DFT results

rhombohedral NaAg2TlCl6 (R3); DFT-LDA; effective mass of electrons 0.41 mₑ
tetragonal Sc2NbZn (P4/mmm), -1.2% biaxial strain in the (100) plane; PBEsol+DMFT; maximum PM-phase persistent d-shell moment 0.152 μB; max. d-shell μ_inst 1.800 μB; quasiparticle mass enhancement 1.053
trigonal AgAlSe2 (P3m1); DFT (r2SCAN); lowest Γ-point phonon frequency excluding acoustic modes (imaginary reported as negative) 42.07 1/cm; relative permittivity εr (electronic contribution, averaged over directions) 8.164; orientationally averaged refractive index in the long-wavelength limit 2.857; vs measured: AgAlSe2 (chalcopyrite, I-42d): refractive index 2.47
wolframite-type ScTaO4, -1% uniaxial strain along [100]; r2SCAN+D3(BJ); strain-induced change in total energy 0.599 meV per atom; stress along the uniaxial loading direction (positive for tension) -1.637 GPa